Simulation summary

Formula  Case  Functional  Remark  Result
bare TiN(100)  reaction Si(nPr)(OMe)3 → C6H15O3Si* + H* (by C-H scission, with the H going to the surface's N; Si(nPr)(OMe)3 = trimethoxy(propyl)silane), 1.16 nm² cell  r²SCAN+rVV10  crowded by its periodic images  Bader charge of the reacting Ti atom at the transition state 1.85 e; Bader charge of the reacting N atom at the transition state -1.71 e; Bader charge of the reacting C atom at the transition state -0.31 e; Bader charge of the reacting H atom at the transition state 0.33 e
bare anatase TiO2(101)  etch step *TiF + HF(g) → *TiF-F + H (on 1 O) (HF splitting its H-F bond; once the site has reacted with 1 HF), 1.16 nm² cell  r²SCAN+rVV10  -  Bader charge of the reacting Ti atom at the transition state 2.38 e; Bader charge of the reacting O atom at the transition state -1.23 e; Bader charge of the reacting F atom at the transition state -0.76 e; Bader charge of the reacting H atom at the transition state 0.68 e